Simulation summary

At the DFT (LDA) level, the Al₂CO (112̄0) surface [P6̄m2] (t_film = 8.6 Å) shows a calculated minimum direct energy gap of 2.514 eV.
At the DFT-HSE06 level, the ScCu₂InO₄ (010) surface [C2/m] (t_film = 8.1 Å) shows a calculated minimum direct energy gap of 1.948 eV.